Calculated properties

[BEEF-vdW] Ti2CAs (11-20) (R-3m), d_slab = 7.9 Å (remark: doubtful: it includes the strain energy of another functional's geometry): surface energy γ = 1.80 J m⁻²
[HSE06] Mg2Zn5O7 (Cm), neutral O monovacancy (VO) (site 5 of 7), cell size N_atoms = 28: computed maximum gap around the Fermi energy = 2.713 eV, computed energy separation between the highest filled and lowest empty states = 2.713 eV
[HSE06] Ti2VSi2Ge (Cmmm): density of states within about 0.2 eV of the Fermi energy = 0.434 states/eV per atom
[sX-LDA] epsilon-FeSi (P213), Zn substituting for Si, 1 in 16 (remark: doubtful: the moment doesn't fit the electron count, so bands are partly filled on this k-mesh): computed energy separation between the highest filled and lowest empty states = 0.000 eV, total spin moment m_s of the cell = 48.49 μ_B, largest local magnetic moment (spin contribution) = 3.464 μ_B
[SOGGA] TaMoRuCo4Rh (Amm2): volume per atom = 12.1 A^3/atom
[AM05] Co2HfSi2 (I4/mmm), La on the Hf site (LaHf), on 1 of 5 sublattice sites: density of states within about 0.4 eV of the Fermi energy = 0.614 states/eV per atom
[r²SCAN] ZrCu2Zn10 (P-1), Cd on the Zn site (CdZn) (10-fold site), on 1 of 20 sublattice sites: ΔE_sub = 0.83 eV
[HSE06] Ti4Co5Ag (110) (P4/mmm), d_slab = 6.3 Å: density of states within about 0.2 eV of the Fermi energy = 0.505 states/eV per atom
[r²SCAN] Ba2CaPbTi4O12 (Fmm2): volume per atom = 12.5 A^3/atom
[PBEsol] MoPtPdNi (P4mm), (110) surface, 3.8 Å film: computed bandgap energy = 0.00 eV
[SCAN+rVV10] W5Mo7 (P2/m), neutral Mo monovacancy (VMo) (site 2 of 4), cell size N_atoms = 24: density of states within about 0.4 eV of the Fermi energy = 0.534 states/eV per atom
[OFR2] PtNi3GeSi3 (R3), Co on the Pt site (CoPt), on 1 of 4 sublattice sites: density of states within about 0.4 eV of the Fermi energy = 0.387 states/eV per atom
[vdW-DF3-opt1] Sc4InAl2N7 (R-3m) (remark: doubtful: it includes the strain energy of another functional's geometry): E_f = -1.59 eV/atom
[PBEsol] Ti6BP2 (P-62m) (remark: without LO-TO splitting): highest optical phonon frequency at Γ = 617 cm^-1
[HSE06] Na2ScCrO4 (P2/m), neutral O monovacancy (VO) (3-fold site), cell size N_atoms = 32: computed maximum gap around the Fermi energy = 1.656 eV, computed energy separation between the highest filled and lowest empty states = 1.656 eV, total spin moment m_s of the cell = 12 μ_B, largest local magnetic moment (spin contribution) = 2.723 μ_B
[MACE-MPA-0 (machine-learned potential)] Pt2CuZn (R-3m) (remark: without LO-TO splitting): highest optical phonon frequency at Γ = 221 cm^-1